Within r²SCAN, an In atom (bonded to 5 O and 1 H; to 5 O without the defect; 1.86 Å from the defect) at interstitial H (charge -1; as H on metal; nearest metals Zn at 1.8 Å, In at 1.9 Å, Zn at 2.5 Å, In at 3.4 Å and Zn at 3.5 Å) in amorphous InGaZnO4 (cooled at 3 K/ps) (remark: such values missed their lab check, which had only other elements; a learned potential made the glass; usually not the lowest form at this charge; includes a lasting rearrangement of the glass; the sign means little, as η is near 1) is found to have an indium-115 quadrupolar coupling C_Q of -139 MHz and an asymmetry η$_Q$ of the quadrupole coupling tensor of 0.90.